formula & system & method & remark & isotropic ⁹¹Zr hyperfine coupling a [MHz] \\
\hline
baddeleyite (O$_2$Zr) & Si$_\text{Zr}$–Sr$_\text{Zr}$ center, charge -1, spin 1/2, about C1 symmetry, nucleus: Zr with 7 O at 2.03 to 2.24 Å, 2.21 Å from the atom with the most spin & PBEsol on HSE06 geometries & this charge is never the stable one; the isotropic part is numerically unsure by about 3 MHz; the isotropic part lacks core polarization & 6.72 \\